Compound & Symmetry & System & Theory & Remark & Result \\
\hline
In₃SrBa₂Si₃H₃ & #146 & - & MACE-MPA-0 (machine-learned potential) & - & elastic constant C44 34.05 GPa; Poisson's ratio (Hill average) 0.238; longitudinal speed of sound in a polycrystal 4.106 km/s; transverse speed of sound in a polycrystal 2.408 km/s; elastic Debye temperature 281.6 K \\
Ag₄Ni₃Co & #160 & - & MACE-MPA-0 (machine-learned potential) & - & elastic constant C44 35.79 GPa; Poisson's ratio (Hill average) 0.336; longitudinal speed of sound in a polycrystal 4.401 km/s; transverse speed of sound in a polycrystal 2.190 km/s; elastic Debye temperature 299.5 K \\
MgBaTe₂ & #123 & - & PBEsol & - & elastic constant C44 10.76 GPa; Poisson's ratio (Hill average) 0.284; longitudinal speed of sound in a polycrystal 3.525 km/s; transverse speed of sound in a polycrystal 1.936 km/s; elastic Debye temperature 195.8 K \\
NiFe₂B₂ & #127 & - & SevenNet-0 (machine-learned potential) & - & elastic constant C44 130.8 GPa; Poisson's ratio (Hill average) 0.321; longitudinal speed of sound in a polycrystal 7.299 km/s; transverse speed of sound in a polycrystal 3.746 km/s; elastic Debye temperature 612.1 K \\
Cu₂RhTi & #139 & - & MACE-MPA-0 (machine-learned potential) & - & elastic constant C44 116.8 GPa; Poisson's ratio (Hill average) 0.335 \\
Y4SeO2 & R-3m & - & MACE-MPA-0 (machine-learned potential) & - & elastic constant C44 49.61 GPa; Poisson's ratio (Hill average) 0.258; longitudinal speed of sound in a polycrystal 5.262 km/s; transverse speed of sound in a polycrystal 3.006 km/s; elastic Debye temperature 367.7 K \\
Mg6NiGa2 & P-62m & - & SevenNet-l3i5 (machine-learned potential) & - & elastic constant C44 18.34 GPa; Poisson's ratio (Hill average) 0.360; longitudinal speed of sound in a polycrystal 4.649 km/s; transverse speed of sound in a polycrystal 2.177 km/s; elastic Debye temperature 273.7 K \\
Ni₇Mo & #187 & - & SevenNet-l3i5 (machine-learned potential) & - & elastic constant C44 56.45 GPa; Poisson's ratio (Hill average) 0.367; longitudinal speed of sound in a polycrystal 5.770 km/s; transverse speed of sound in a polycrystal 2.646 km/s; elastic Debye temperature 395.8 K \\
Ru4CoPt3Al8 & I4/mmm & - & PET-OMat-S (machine-learned potential) & - & elastic constant C44 112.9 GPa; Poisson's ratio (Hill average) 0.266; longitudinal speed of sound in a polycrystal 5.859 km/s; transverse speed of sound in a polycrystal 3.310 km/s; elastic Debye temperature 459.4 K \\
ordered In₀.₄Ga₀.₂Al₀.₄As & #119 & on the lattice of In2GaAl2Sb5 & PBEsol & - & elastic constant C44 27.20 GPa; Poisson's ratio (Hill average) 0.023; longitudinal speed of sound in a polycrystal 3.615 km/s; transverse speed of sound in a polycrystal 2.526 km/s; elastic Debye temperature 259.4 K \\
AlRu₆Ni & #123 & - & MACE-MPA-0 (machine-learned potential) & - & elastic constant C44 143.6 GPa; Poisson's ratio (Hill average) 0.319; longitudinal speed of sound in a polycrystal 6.228 km/s; transverse speed of sound in a polycrystal 3.210 km/s; elastic Debye temperature 448.1 K \\
Mo₃V₂Nb₄ & #164 & - & PET-OMat-S (machine-learned potential) & - & elastic constant C44 50.60 GPa; Poisson's ratio (Hill average) 0.420; longitudinal speed of sound in a polycrystal 5.239 km/s; transverse speed of sound in a polycrystal 1.944 km/s; elastic Debye temperature 258.8 K \\
NiMn₃ & #139 & - & PET-OMat-S (machine-learned potential) & - & elastic constant C44 133.1 GPa; Poisson's ratio (Hill average) 0.228; longitudinal speed of sound in a polycrystal 5.453 km/s; transverse speed of sound in a polycrystal 3.236 km/s; elastic Debye temperature 475.0 K \\
CrNa₃I₆ & #163 & - & PET-OMat-S (machine-learned potential) & - & elastic constant C44 4.93 GPa; Poisson's ratio (Hill average) 0.329; longitudinal speed of sound in a polycrystal 2.197 km/s; transverse speed of sound in a polycrystal 1.110 km/s; elastic Debye temperature 110.3 K \\
FeMo₄Ti₅ & #123 & - & SevenNet-l3i5 (machine-learned potential) & - & elastic constant C44 45.68 GPa; Poisson's ratio (Hill average) 0.390; longitudinal speed of sound in a polycrystal 6.048 km/s; transverse speed of sound in a polycrystal 2.566 km/s; elastic Debye temperature 348.0 K \\
CoMo₂ & #140 & - & EAM (force field) & - & elastic constant C44 131.9 GPa; Poisson's ratio (Hill average) 0.284; longitudinal speed of sound in a polycrystal 6.592 km/s; transverse speed of sound in a polycrystal 3.618 km/s; elastic Debye temperature 494.5 K \\
AuNa₂K₃O₂Te & #115 & - & SevenNet-0 (machine-learned potential) & - & elastic constant C44 7.17 GPa; Poisson's ratio (Hill average) 0.292; longitudinal speed of sound in a polycrystal 3.348 km/s; transverse speed of sound in a polycrystal 1.815 km/s; elastic Debye temperature 200.3 K \\
Bi₂Sr₃Te₆ & #166 & - & MACE-MPA-0+D3(BJ) (machine-learned potential) & - & elastic constant C44 31.86 GPa; Poisson's ratio (Hill average) 0.271 \\
CuKH₃ & #194 & - & PET-OMat-S (machine-learned potential) & - & elastic constant C44 9.08 GPa; Poisson's ratio (Hill average) 0.254; longitudinal speed of sound in a polycrystal 4.402 km/s; transverse speed of sound in a polycrystal 2.526 km/s; elastic Debye temperature 354.9 K \\
Rh₈HfMg₃ & #156 & - & MACE-MPA-0 (machine-learned potential) & - & elastic constant C44 22.27 GPa; Poisson's ratio (Hill average) 0.376; longitudinal speed of sound in a polycrystal 4.689 km/s; transverse speed of sound in a polycrystal 2.092 km/s; elastic Debye temperature 278.3 K \\
ordered Cd₀.₅Zn₀.₅Se₀.₇₅Te₀.₂₅ & #156 & - & PBEsol & - & elastic constant C44 15.53 GPa; Poisson's ratio (Hill average) 0.347; longitudinal speed of sound in a polycrystal 3.691 km/s; transverse speed of sound in a polycrystal 1.788 km/s; elastic Debye temperature 200.7 K \\
InNi₂Co & #119 & - & SevenNet-l3i5 (machine-learned potential) & doubtful: it relaxed to a cell whose proportions differ from the given one's by over 8% & elastic constant C44 83.16 GPa; Poisson's ratio (Hill average) 0.359; longitudinal speed of sound in a polycrystal 4.780 km/s; transverse speed of sound in a polycrystal 2.239 km/s; elastic Debye temperature 319.1 K \\
BiZn₂SbO₆ & #148 & - & PET-OMat-S (machine-learned potential) & - & elastic constant C44 45.26 GPa; Poisson's ratio (Hill average) 0.345; longitudinal speed of sound in a polycrystal 5.309 km/s; transverse speed of sound in a polycrystal 2.586 km/s; elastic Debye temperature 362.4 K \\
WGe & #129 & - & MACE-MPA-0 (machine-learned potential) & - & elastic constant C44 118.9 GPa; Poisson's ratio (Hill average) 0.269; longitudinal speed of sound in a polycrystal 5.139 km/s; transverse speed of sound in a polycrystal 2.890 km/s; elastic Debye temperature 385.5 K \\